Task: estimate the DFT-PBE result for a (001) slab of GaAl2 intermetallic in #12 (14.1 Å film).
Answer: mean distance to the closest neighbouring atom 2.868 Å, film thickness measured between the outermost atomic centers 12.03 Å and smallest interatomic separation 2.842 Å

Task: estimate the DFT-PBE result for a (010) slab of AgCu2Sn intermetallic in #11 (6.7 Å film).
Answer: mean distance to the closest neighbouring atom 2.686 Å, film thickness measured between the outermost atomic centers 4.915 Å and smallest interatomic separation 2.574 Å

Task: estimate the DFT-PBEsol result for the (001) surface of β-SbO2 in C2/c (3.9 Å film).
Answer: mean distance to the closest neighbouring atom 1.942 Å, film thickness measured between the outermost atomic centers 2.437 Å and smallest interatomic separation 1.899 Å

Q: What does DFT-PBE give for a ZrNbBSi(11-20) slab in #160 (5.1 Å film)?
A: The mean distance to the closest neighbouring atom is 2.363 Å, the film thickness measured between the outermost atomic centers is 4.029 Å and the smallest interatomic separation is 2.224 Å.

Task: estimate the PBE+D3(BJ) result for a two-dimensional structure of NbSe2 (niobium diselenide) in #194 (3 layers).
Answer: mean distance to the closest neighbouring atom 2.591 Å, vertical distance between the top and bottom atoms 15.62 Å and mean interlayer d-spacing 6.120 Å

Q: What does PBE+D3(BJ) give for a two-dimensional structure of VPtSSe3 in #6 (1 layer)?
A: The mean distance to the closest neighbouring atom is 2.420 Å, the vertical distance between the top and bottom atoms is 3.259 Å, the unit cell dimension a is 3.492 Å and the lattice constant b is 5.836 Å.

Q: What does DFT-PBE give for a (11-20) slab of lead tin sulfide PbSnS2 in #166 (4.2 Å film)?
A: The mean distance to the closest neighbouring atom is 2.662 Å, the film thickness measured between the outermost atomic centers is 2.094 Å and the smallest interatomic separation is 2.632 Å.

Q: What does DFT (LDA) give for a monoclinic gallium(III) oxide(100) slab (11.8 Å film)?
A: The mean distance to the closest neighbouring atom is 1.851 Å, the film thickness measured between the outermost atomic centers is 9.951 Å and the smallest interatomic separation is 1.816 Å.

Q: What does DFT-PBEsol give for a Ga5P2As2Sb(100) slab in #119 (8.0 Å film)?
A: The mean distance to the closest neighbouring atom is 2.408 Å, the film thickness measured between the outermost atomic centers is 6.892 Å and the smallest interatomic separation is 2.325 Å.

Task: estimate the DFT-PBEsol result for a ZrSiC2(10-10) slab in #186 (11.4 Å film).
Answer: mean distance to the closest neighbouring atom 1.935 Å, film thickness measured between the outermost atomic centers 11.13 Å and smallest interatomic separation 1.793 Å

Task: estimate the DFT-PBEsol result for a HfZrCN(010) slab in #11 (6.5 Å film).
Answer: mean distance to the closest neighbouring atom 2.134 Å, film thickness measured between the outermost atomic centers 4.800 Å and smallest interatomic separation 2.095 Å

Q: What does DFT-PBEsol give for the (11-20) surface of In2GaAs3 in P3m1 (6.3 Å film)?
A: The mean distance to the closest neighbouring atom is 2.535 Å, the film thickness measured between the outermost atomic centers is 4.849 Å and the smallest interatomic separation is 2.422 Å.

Task: estimate the DFT-PBE result for a (001) slab of indium boride In2B in #58 (7.6 Å film).
Answer: mean distance to the closest neighbouring atom 2.302 Å, film thickness measured between the outermost atomic centers 5.662 Å and smallest interatomic separation 2.278 Å

Task: estimate the DFT-PBEsol result for a GePb3C3Sn(11-20) slab in #156 (9.9 Å film).
Answer: mean distance to the closest neighbouring atom 2.274 Å, film thickness measured between the outermost atomic centers 9.473 Å and smallest interatomic separation 2.075 Å

Q: What does r2SCAN+D3(BJ) give for a sheet of ScInSe3 in P3m1 (3 layers)?
A: The mean distance to the closest neighbouring atom is 2.585 Å, the vertical distance between the top and bottom atoms is 26.19 Å and the mean interlayer d-spacing is 9.775 Å.

Q: What does DFT (LDA) give for a β-nickel diarsenide(100) slab (4.7 Å film)?
A: The mean distance to the closest neighbouring atom is 2.222 Å, the film thickness measured between the outermost atomic centers is 4.084 Å and the smallest interatomic separation is 2.208 Å.